Computed values

Mn2AlB2 (P4/mbm, No. 127)
functional: r2SCAN with spin–orbit coupling
mL(Mn) with spins along the c direction: -0.003 μB
m_orb(Mn) for M ∥ a: 0.005 μB

γ-BiB3O6, boron self-interstitial (B_i), under the most favorable growth conditions for the defect
functional: r2SCAN with HSE06 band edges
remark: further charges may be stable
formation energy in the +2 charge state with the Fermi level at the valence band maximum: -1.59 eV
formation energy in the +1 charge state with the Fermi level at the valence band maximum: 1.42 eV

LiEuSb (Pnma)
functional: r2SCAN+U
paramagnetic Curie temperature θp: -1.2 K

kagome CoSn
functional: r2SCAN meta-GGA
N(EF): 0.51 per eV per atom

Y2P (R-3m, No. 166)
functional: r2SCAN+rVV10
net spin moment: 0.00 μ_B/atom

La4Zr3O12 (P1), Hf on La's site, site 1a at 0.56 0.09 0.26, in the growth that favours it most
functional: r2SCAN with HSE06 band edges
formation energy for EF in the middle of the band gap: -0.97 eV

a-Ni-Fe-Co-Ta (20 at.% Fe, 19 at.% Co and 15 at.% Ta, balance Ni)
functional: r2SCAN meta-GGA
remark: a learned potential made the glass; the density missed its lab check
mean coordination by solid-angle shells: 12.290
mean bond length by solid-angle shells: 2.572 Å

Hf3O3N2 (Cmcm, No. 63), erbium substituting for hafnium (Er_Hf), Wyckoff 4c, x = 0, y = 0.19, z = 0.25, in the chemical potential limit that most favors the defect
functional: r2SCAN with HSE06 band edges
remark: further charges may be stable
formation energy in the 0 charge state with the Fermi level at the valence band maximum: 2.74 eV
formation energy in the -1 charge state with the Fermi level at the valence band maximum: 3.20 eV